Calculations on monoclinic ordered Mg₀.₇₅Cd₀.₂₅S₀.₂₅Se₀.₂₅Te₀.₅ (space group Cm, no. 8) (at 1 GPa) with GGA-PBEsol (remark: without LO-TO splitting) yield a highest optical phonon frequency at Γ of 321 cm^-1.
With PET-OMAD-S (machine-learned potential), we obtain for orthorhombic ordered Cd₀.₂₅Hg₀.₇₅S₀.₂₅Te₀.₇₅ (space group Amm2, no. 38) (-0.8% biaxial strain in the (001) plane) (remark: without LO-TO splitting) a highest optical phonon frequency at Γ of 221 cm^-1.